## hydroxylated α-cristobalite SiO2(101) (single silanols, 4.9 OH/nm²), band of the antisymmetric Si-C stretch of CH3 bonded to Si (mixed with the rock of CH3 bonded to Si; 2 modes per cell) at the reacting site before the step O-SiMe3* + AlCl3 → O-AlCl2* + SiMe3Cl (earlier: SiMe3(NMe2) binds at O-H and loses NMe2 as HNMe2), simulation cell of 1.6 nm²
r2SCAN+rVV10 results
remark: less sure, as it couples to atoms that were held
share of the assigned vibration in the band: 40 %

## wurtzite gallium nitride, F–Mn defect pair (F_i–Mn_Ga), charge 0, spin 3/2, about Cs symmetry, nucleus: Ga with 4 N at 1.93 to 1.96 Å, 3.19 Å from the atom with the most spin, mean of 2 alike
r2SCAN on HSE06 geometries results
remark: the isotropic part lacks core polarization; in a test radical the isotropic part was over 25% off the all-electron value
A_iso(⁶⁹Ga): 21.1 MHz
dipolar hyperfine coupling T(⁶⁹Ga) (A∥ = A_iso + 2T): 0.59 MHz

## Pt (platinum) (Fm-3m), ledge along [011] on the (100)-oriented surface, obtained from the unreconstructed stepped (3 -1 1) surface with single-layer steps and 4.2 Å terraces
LDA on rescaled PBEsol geometries results
remark: rough, as it depends on the slab's thickness; such dipoles came out smaller than the few measured ones
step dipole per period along the edge (positive values lower the work function): 0.041 D

## NiAl3 (nickel trialuminide) (Pnma), Fe3C-type structure (c < a < b), (110)[001] shear, other stress components relaxed
PBEsol results
shear component of the Cauchy stress at an imposed shear strain of 1.4%: 1.13 GPa
shear component of the Cauchy stress at an imposed shear strain of 3.5%: 2.77 GPa
shear component of the Cauchy stress at an imposed shear strain of 7%: 5.21 GPa
shear component of the Cauchy stress at an imposed shear strain of 10.5%: 7.04 GPa
shear component of the Cauchy stress at an imposed shear strain of 12.2%: 7.77 GPa
shear component of the Cauchy stress at an imposed shear strain of 14%: 8.28 GPa

## amorphous Ga-Zn oxide (Ga:Zn = 5:1), Ga atom (bonded to 5 O; 1.99 Å from the defect) at an O vacancy with two H 2.7 and 4.2 Å away (charge +2; as one H on metal and a hydroxyl; the missing O was bonded to 3 Ga; the metals nearest to the vacant site are Ga at 2.0 Å, Ga at 2.1 Å, Ga at 2.4 Å, Ga at 2.8 Å and Ga at 3.4 Å)
LAK on r2SCAN geometries results
remark: such values missed their lab check; a learned potential made the glass
⁷¹Ga quadrupole coupling C_Q (eQV_zz/h): -10.9 MHz

## Si-site S at the symmetric tilt grain boundary with (114) boundary plane and [1-10] tilt axis in C11b MoSi2, Γ = 1/0.81 atoms/nm²
r²SCAN results
remark: not checked against measurements
min E_seg vs. substitutional solute in bulk MoSi2 (E_seg < 0: segregation favored): -1.19 eV

## ScF3 (100) facet at its site of sixfold coordination, ligand transfer F* + AlCl(CH3)2 → CH3* + AlFCl(CH3), which hands CH3 to a top Sc atom (originally bonded to 6 F), cell area 1.62 nm²
rev-vdW-DF2//r2SCAN+rVV10 results
remark: r2SCAN+rVV10 missed its lab check on barriers; a higher saddle may lie on the way
activation barrier from the start of the path: 0.62 eV
saddle-point energy relative to the separated reactants: -1.30 eV
reverse barrier (from the adsorbed state): 0.54 eV

## tetragonal STO (I4/mcm), Cd dopant on a Ti site (Cd_Ti), total magnetic moment 0 μB for q = 0 and 1 μB for q = -1
HISS results
remark: one charge is never the lowest (negative U); one vibration describes it poorly; depends on the cell's size; may include a distortion of the host itself; from an extrapolated curve; such barriers missed their lab check, and real ones can be far lower
nonradiative electron capture barrier in the Marcus approximation, charge state 0 before capture: 0.17 eV
classical hole trapping barrier from configuration-coordinate potential energy curves, defect charge -1 before capture: 0.26 eV
hole capture barrier from Marcus theory (initial charge state -1): 0.27 eV

## transfer of one hydrogen atom from HCOOH* to the surface, leaving HCOO*, on Rh(211) initially covered with 1.7 Cp rings/nm², A = 1.78 nm²
rev-vdW-DF2 results
remark: this method missed its lab check on clean surfaces' barriers; the search may have missed a lower arrangement of the layer; the clean surface's cell may differ in width
ΔΔE_TS (covered − clean, each vs. gas phase): -0.08 eV

## amorphous In-Zn-O with In:Zn = 2:1, O atom (bonded to 2 In and 2 Zn at 2.01 to 2.20 Å), quenched structure 5, no defects
r²SCAN results
remark: such values missed their lab check; a learned potential made the glass
¹⁷O NMR quadrupolar coupling parameter C_Q: 1.09 MHz
η_Q: 0.80

## amorphous In-Zn-O with In:Zn = 1:3, O atom (bonded to 2 In and 2 Zn; 3.50 Å from the defect) at an O vacancy holding two H (charge 0; as two H on metals; the missing O was bonded to 4 Zn; nearest metals Zn at 1.7 Å, Zn at 2.0 Å, Zn at 2.5 Å, Zn at 3.1 Å and Zn at 3.4 Å)
LAK on r2SCAN geometries results
remark: such values missed their lab check; a learned potential made the glass; includes a lasting rearrangement of the glass; the sign means little, as η is near 1
¹⁷O NMR quadrupolar coupling parameter C_Q: 0.99 MHz

## the reaction Al(CH3)2Cl* + ZrF4* → Al(CH3)2ClF* + ZrF3* on Al-terminated D023-ZrAl3(110)
rev-vdW-DF2 results
remark: this method puts whole depositions too far uphill
reaction energy at infinite separation of the adsorbed species: 0.63 eV

## amorphous 3:2:1 indium-gallium-zinc oxide, O atom (neighbours In at 2.06 Å (which has 5 O), In at 2.07 Å (5 O), In at 2.08 Å (6 O); 2.41 Å from the defect) at an O vacancy (charge +2; the missing O was bonded to 4 In; nearest metals In at 2.4 Å, In at 2.4 Å, In at 2.6 Å, In at 2.7 Å and Ga at 3.3 Å)
LAK with a full core hole on r2SCAN geometries results
remark: such values missed their lab check; a learned potential made the glass; includes a lasting rearrangement of the glass
O K-edge XAS onset shift vs. the same atom in the defect-free structure: -0.35 eV
O K-edge absorption centroid shift relative to the same atom without the defect: -0.09 eV

## cubic yttria (Ia-3), Zr–F defect pair (Zr_Y–F_O), net charge -2, at the Y lattice position having 6 O atoms 2.25 to 2.33 Å away
r²SCAN results
remark: the ground state's spin is unsure
net atomic charge from Bader analysis for one Y atom 2.1 Å from the center of the defect: 2.05 e
net atomic charge from Bader analysis for one O atom 2.2 Å from the center of the defect: -1.47 e
net atomic charge from Bader analysis for one Y atom 2.3 Å from the center of the defect: 2.07 e
net atomic charge from Bader analysis for one O atom 2.6 Å from the center of the defect: -1.46 e
net atomic charge from Bader analysis for one Y atom 3.0 Å from the center of the defect: 1.56 e
net atomic charge from Bader analysis for one O atom 3.1 Å from the center of the defect: -1.45 e

## CoFe (equiatomic iron-cobalt) (Pm-3m), under uniaxial tension along [111], all other stress components relaxed
PBEsol results
elastic strain energy per atom under a tensile strain of 15%: 171.7 meV/atom
elastic strain energy per atom under a tensile strain of 17.5%: 216.9 meV/atom

## beryllium-doped ZrO2, antipolar orthorhombic phase (Pbca), 3.12% of cation sites doped, 1.56% of oxygen sites vacant as compensation, in-plane lattice fixed to the polar phase's (111) plane at -2% biaxial strain, most stable orientation of this phase, one Zr31BeO63 special quasirandom structure
LDA results
remark: not checked against measurements
energy relative to the polar orthorhombic Pca2_1 film: -29.0 meV per formula unit